First-principles data

According to HISS, interstitial hydrogen in amorphous indium tin zinc oxide (In:Sn:Zn = 4:1:1) (150-atom sample no. 2) (remark: a learned potential made the glass; not checked against measurements) has a depth of the (+1/-1) level below the conduction band edge with each charge state at its most stable site and only the hydride counted at -1 of -0.93 eV and a defect level +1/-1 below EC (positive = below the CBM), with each charge state at its minimum-energy site of -0.71 eV.